## Bi2Au3K3 (P6_3mc)
r2SCAN+rVV10 results
G: 4 GPa
tensile modulus: 11 GPa

## SnRh (P6_3/mmc)
DFT (r2SCAN) results
G: 47 GPa
tensile modulus: 127 GPa

## Ti2CaB6 (P6/mmm)
DFT-PBE results
G: 193.5 GPa
tensile modulus: 437 GPa

## SnFe3 (Pm-3m)
DFT (r2SCAN) results
G: 66 GPa
tensile modulus: 171 GPa

## CsGeBi (P6_3mc)
r2SCAN+rVV10 results
G: 15 GPa
tensile modulus: 37 GPa

## Ta2Os2Ga (R-3m)
DFT (r2SCAN) results
G: 120 GPa
tensile modulus: 314 GPa

## GaPd4 (I4/m)
DFT-PBE results
G: 27.3 GPa
tensile modulus: 77 GPa

## LaNbO4 (I41/a)
DFT-PBE results
G: 31 GPa
tensile modulus: 84 GPa

## Pd2ErSi (Pnma)
DFT-PBE results
G: 51.6 GPa
tensile modulus: 137 GPa

## MoTaBa2O6 (Fm-3m)
DFT (r2SCAN) results
G: 101 GPa
tensile modulus: 253 GPa

## SnAuLa (P-6m2), non-spin-polarized
DFT (r2SCAN) results
G: 39 GPa
tensile modulus: 99 GPa

## InPd2Y2 (P4/mbm)
DFT-PBE results
G: 32.7 GPa
tensile modulus: 87 GPa

## GdPt3B2 (P6/mmm)
DFT (r2SCAN) results
G: 92 GPa
tensile modulus: 242 GPa

## SnF3 (Fm-3m)
DFT (r2SCAN) results
G: 15 GPa
tensile modulus: 42 GPa

## Ni5Sc (P6/mmm)
DFT (r2SCAN) results
G: 86 GPa
tensile modulus: 221 GPa

## Ni2CoMgB2 (P6_2)
DFT (r2SCAN) results
G: 97 GPa
tensile modulus: 252 GPa

## CaAu2Zn (Cmcm)
DFT (r2SCAN) results
G: 27 GPa
tensile modulus: 72 GPa

## Lu3PS3 (Pmmm)
DFT (r2SCAN) results
G: 48 GPa
tensile modulus: 118 GPa

## ZrNiS2 (Pnma)
DFT (r2SCAN) results
G: 57 GPa
tensile modulus: 144 GPa

## Ir3ErB2 (P6/mmm)
DFT-PBE results
G: 129.1 GPa
tensile modulus: 331 GPa

## AcNaTe2 (Fm-3m)
r2SCAN+rVV10 results
G: 12.5 GPa
tensile modulus: 34.2 GPa

## MnCrTcO6 (P42nm)
r2SCAN+U results
G: 114 GPa
tensile modulus: 296 GPa

## Ga2Ca3N4 (C2/c)
DFT (r2SCAN) results
G: 71 GPa
tensile modulus: 177 GPa

## Al5Co2Nb (I4/mmm)
DFT (r2SCAN) results
G: 117.7 GPa
tensile modulus: 283 GPa

## CoWGe (Pnma), non-spin-polarized
DFT (r2SCAN) results
G: 87 GPa
tensile modulus: 233 GPa

## A15 IrV3
DFT-PBE results
G: 123.5 GPa
tensile modulus: 316 GPa

## PdIn (Pm-3m)
DFT (r2SCAN) results
G: 35 GPa
tensile modulus: 97 GPa

## Cu2Ni2Ca3Si4 (Immm)
DFT (r2SCAN) results
G: 46 GPa
tensile modulus: 117 GPa

## AlB2-type NbB2 (P6/mmm), no spin
DFT (r2SCAN) results
G: 210 GPa
tensile modulus: 510 GPa
lab value: NbB2 (P6/mmm): Young's modulus = 630 GPa

## Ir3Sc (P4/mmm)
DFT (r2SCAN) results
G: 132 GPa
tensile modulus: 338 GPa

## In2Se3 (I41/amd)
r2SCAN+rVV10 results
G: 16.3 GPa
tensile modulus: 43.9 GPa

## TlSeO3F (P-1)
r2SCAN+rVV10 results
G: 9 GPa
tensile modulus: 25 GPa